First-principles data

Q: What does harmonic transition-state theory on RPBE//rev-vdW-DF2 give for AlF3* → AlF2* + F* on Rh(100)?
A: The lg(k_fwd/s⁻¹) at 200 °C is 2.8, the lg(k_fwd/s⁻¹) at 300 °C is 4.5, the lg(k_fwd/s⁻¹) at 400 °C is 5.8, the 300 °C reverse rate constant per site at unit coverages, log10(k/s⁻¹) is 11.1 and the common logarithm of the reaction probability per molecule striking the surface from the gas at 300 °C is -5.7.

Task: estimate the harmonic transition-state theory on optB88-vdW//rev-vdW-DF2 result for the reaction MoO2(acac)2* → MoO2(acac)* + acac* on Mo(110) precovered with 3.4 C2H5 per nm² (1.75 nm² cell, acac: acetylacetonate) (remark: the same calculation in rev-vdW-DF2 missed its lab check on clean surfaces' barriers; the barrier may be far too high, as the path may not begin at the reactant's lowest pose; the barrier may be far too high, as the top wasn't joined to the reactant; no saddle, as the path falls straight to the products; may be too fast, as any rise to the separated fragments isn't counted).
Answer: lg(k_fwd/s⁻¹) at 200 °C 7.1, lg(k_fwd/s⁻¹) at 300 °C 8.1, lg(k_fwd/s⁻¹) at 400 °C 8.8 and common logarithm of the reaction probability per surface collision from the gas phase at 300 °C, layer blocking not included 0.0

Task: estimate the harmonic transition-state theory on RPBE//rev-vdW-DF2 result for the reaction Ir(C2H4)2(acac)* → Ir(C2H4)(acac)* + C2H4* on Ir(211) precovered with 1.6 acac per nm² (1.82 nm² cell, acac: acetylacetonate) (remark: the layer has a lower arrangement that the search missed; the barrier may be too high, as the path starts above the reactants' lowest state; the layer rearranges into a higher form than its reference, and a lower one may exist; the search may have missed a lower arrangement of the layer; DFT didn't follow the whole path; may be too fast, as any rise to the separated fragments isn't counted; the reactant is unbound in this method, so this means little).
Answer: lg(k_fwd/s⁻¹) at 200 °C 7.6, lg(k_fwd/s⁻¹) at 300 °C 8.5 and lg(k_fwd/s⁻¹) at 400 °C 9.0

Q: What does harmonic transition-state theory on rev-vdW-DF2 give for CH3OH* → CH3O* + H* on Ru(10-15) precovered with 8.9 O/nm² (1.35 nm² cell) (remark: this method missed its lab check on clean surfaces' barriers; the layer rearranges into a higher form than its reference, and a lower one may exist; the search may have missed a lower arrangement of the layer)?
A: The lg(k_fwd/s⁻¹) at 200 °C is 0.6, the lg(k_fwd/s⁻¹) at 300 °C is 2.9, the lg(k_fwd/s⁻¹) at 400 °C is 4.5 and the 300 °C reverse rate constant per site at unit coverages, log10(k/s⁻¹) is 4.5.

Q: What does harmonic transition-state theory on r2SCAN+rVV10//rev-vdW-DF2 give for CH3CH(CH3)NCHCHNC(CH2)CH3_ads → CH3C(CH2)NCHCHNC(CH3)CH3_ads + H_ads on aluminum-terminated NiAl(100) (remark: the same calculation in rev-vdW-DF2 missed its lab check on barriers)?
A: The lg(k_fwd/s⁻¹) at 200 °C is 8.7, the lg(k_fwd/s⁻¹) at 300 °C is 9.5, the lg(k_fwd/s⁻¹) at 400 °C is 10.0, the 300 °C reverse rate constant per site at unit coverages, log10(k/s⁻¹) is 6.2 and the common logarithm of the reaction probability per molecule striking the surface from the gas at 300 °C is 0.0.